PBE0-1/3 gives Li4AgCl5 [R3m] (on the lattice of Li4AgBr5) a calculated smallest direct gap of 5.595 eV.
SevenNet-l3i5 (machine-learned potential) predicts that Rh2Ta [Cmcm] ((010) in-plane biaxial strain of -2.4%) has a lowest optical phonon at the zone centre (negative if imaginary) of 46.40 cm⁻¹.
GFN1-xTB (tight binding) gives InGaN2 [P3m1] (-3% uniaxial strain along [0001], other dimensions held) an energy relative to the unstrained cell of 7.218 meV/atom and a uniaxial stress, positive in tension of -5.214 GPa.
rev-vdW-DF2 gives ordered Cd0.25Zn0.75Te [P-43m] a calculated smallest direct gap of 0.830 eV.
HSE12 predicts that Mg2S2SeZn [Cmc21] has a bulk modulus of 61 GPa.
PET-MAD-S 1.6 (machine-learned potential) gives CGe2SiSn4 [Amm2] (uniaxial strain ε = +1.6% along [100]) a lowest optical phonon at the zone centre (negative if imaginary) of 47.99 cm⁻¹.
CHGNet 0.3.0 (machine-learned potential) gives SiGe [P63/mmc] (remark: doubtful: it relaxed to a cell whose proportions differ from the given one's by over 8%) a volume of 17.6 Å³ per atom.
LDA predicts that CrV4 [R-3m] has a density of states within about 0.2 eV of the Fermi level of 1.394 states/eV per atom.
HISS predicts that Ti2Cu4Ni2B [I4/mmm] has a calculated band gap of 0.00 eV.
LDA predicts that Pt3Ta2 [Fmmm] has a density of states within about 0.4 eV of the Fermi level of 0.598 states/eV per atom.
LDA predicts that Ba2AgP [R-3m] has an elastic constant C13 of 22.80 GPa, an elastic constant C33 of 35.31 GPa, an elastic constant C44 of 20.27 GPa, a Poisson's ratio (Hill average) of 0.294, a longitudinal speed of sound in a polycrystal of 3.090 km/s and a transverse speed of sound in a polycrystal of 1.669 km/s.
LAK predicts that N4Nb2VZr [Pmm2] (remark: doubtful: it includes the strain energy of another functional's geometry) has a formation energy of -1.19 eV per atom.
HSE06+D3 predicts that AsClSe [P3m1] ((0001) in-plane biaxial strain of -1.5%) has a volume of 23.8 Å³ per atom.
r2SCAN+D3(BJ) predicts that epsilon-InSe [P-6m2] (at a pressure of 6 GPa) has a lowest optical phonon at the zone centre (negative if imaginary) of 33.40 cm⁻¹ and a lattice thermal conductivity along the c axis at 300 K of 5.108 W/(m K). In experiments on InSe (γ, R3m) at ambient pressure, the thermal conductivity is 0.76 W/(m K) (along c).
GGA-PBEsol predicts that AsZr2 [I4/mmm] (+2% [001] uniaxial strain, lateral dimensions fixed) has a density of states within about 0.2 eV of the Fermi level of 0.603 states/eV per atom, an energy relative to the unstrained cell of 6.042 meV/atom and a uniaxial stress, positive in tension of 4.798 GPa.
SCAN+rVV10 predicts that As2TeZn [R3m] has a calculated band gap of 0.45 eV.